r2SCAN+rVV10 run on a-Sn–Ge–O (26.7 at.% Sn, 6.7 at.% Ge and 66.7 at.% O) (remark: a learned potential made the glass) finished: harmonic specific heat at 100 K = 0.161 J/(g K), harmonic specific heat at 150 K = 0.242 J/(g K), harmonic specific heat at 200 K = 0.306 J/(g K), harmonic specific heat at 250 K = 0.355 J/(g K), harmonic specific heat at 300 K = 0.392 J/(g K), harmonic specific heat at 400 K = 0.440 J/(g K)
r2SCAN+rVV10 run on amorphous Ge16Sb13Se71 (remark: a learned potential made the glass) finished: harmonic specific heat at 100 K = 0.211 J/(g K), harmonic specific heat at 150 K = 0.249 J/(g K), harmonic specific heat at 200 K = 0.268 J/(g K), harmonic specific heat at 250 K = 0.278 J/(g K), harmonic specific heat at 300 K = 0.284 J/(g K), harmonic specific heat at 400 K = 0.290 J/(g K)
r2SCAN+rVV10 run on a-AsTe (atomic ratio As:Te = 35:65) (remark: a learned potential made the glass) finished: harmonic specific heat at 100 K = 0.182 J/(g K), harmonic specific heat at 150 K = 0.205 J/(g K), harmonic specific heat at 200 K = 0.214 J/(g K), harmonic specific heat at 250 K = 0.219 J/(g K), harmonic specific heat at 300 K = 0.222 J/(g K), harmonic specific heat at 400 K = 0.225 J/(g K)
r2SCAN+rVV10 run on a-In–Hf–O (35.8 at.% In, 3.5 at.% Hf and 60.7 at.% O) (remark: a learned potential made the glass) finished: harmonic specific heat at 100 K = 0.159 J/(g K), harmonic specific heat at 150 K = 0.229 J/(g K), harmonic specific heat at 200 K = 0.283 J/(g K), harmonic specific heat at 250 K = 0.321 J/(g K), harmonic specific heat at 300 K = 0.348 J/(g K), harmonic specific heat at 400 K = 0.381 J/(g K)
r2SCAN meta-GGA run on amorphous Fe70B24P6 (remark: a learned potential made the glass) finished: harmonic specific heat at 100 K = 0.227 J/(g K), harmonic specific heat at 150 K = 0.335 J/(g K), harmonic specific heat at 200 K = 0.404 J/(g K), harmonic specific heat at 250 K = 0.449 J/(g K), harmonic specific heat at 300 K = 0.479 J/(g K), harmonic specific heat at 400 K = 0.515 J/(g K)
r2SCAN+rVV10 run on a-SiN₁.₂₂₂ (density 3.076 g/cm³) (remark: a learned potential made the glass) finished: harmonic specific heat at 100 K = 0.153 J/(g K), harmonic specific heat at 150 K = 0.306 J/(g K), harmonic specific heat at 200 K = 0.452 J/(g K), harmonic specific heat at 250 K = 0.581 J/(g K), harmonic specific heat at 300 K = 0.690 J/(g K), harmonic specific heat at 400 K = 0.851 J/(g K)
r2SCAN+rVV10 run on a-GeSiSbTe (atomic ratio Ge:Si:Sb:Te = 24:16:15:45) (remark: a learned potential made the glass) finished: harmonic specific heat at 500 K = 0.250 J/(g K), harmonic specific heat at 600 K = 0.252 J/(g K)
r2SCAN+rVV10 run on a-SiB:H (67 at.% Si, 21 at.% B and 12 at.% H, density 2.285 g/cm³) (remark: a learned potential made the glass) finished: harmonic specific heat at 100 K = 0.300 J/(g K), harmonic specific heat at 150 K = 0.479 J/(g K), harmonic specific heat at 200 K = 0.623 J/(g K), harmonic specific heat at 250 K = 0.731 J/(g K), harmonic specific heat at 300 K = 0.813 J/(g K), harmonic specific heat at 400 K = 0.921 J/(g K)
r2SCAN+rVV10 run on a-In–Si–W–O (31.3 at.% In, 3.8 at.% Si, 2.6 at.% W and 62.3 at.% O) (remark: a learned potential made the glass) finished: harmonic specific heat at 500 K = 0.431 J/(g K), harmonic specific heat at 600 K = 0.445 J/(g K)
r2SCAN meta-GGA run on amorphous Co76P17Zr7 (remark: a learned potential made the glass) finished: harmonic specific heat at 500 K = 0.426 J/(g K), harmonic specific heat at 600 K = 0.431 J/(g K)
r2SCAN+rVV10 run on a-In–Sn–O (21.4 at.% In, 15.5 at.% Sn and 63.1 at.% O) (remark: a learned potential made the glass) finished: harmonic specific heat at 100 K = 0.160 J/(g K), harmonic specific heat at 150 K = 0.234 J/(g K), harmonic specific heat at 200 K = 0.292 J/(g K), harmonic specific heat at 250 K = 0.334 J/(g K), harmonic specific heat at 300 K = 0.365 J/(g K), harmonic specific heat at 400 K = 0.403 J/(g K)
r2SCAN+rVV10 run on a-SiS (atomic ratio Si:S = 42:58) (remark: a learned potential made the glass) finished: harmonic specific heat at 500 K = 0.757 J/(g K), harmonic specific heat at 600 K = 0.775 J/(g K)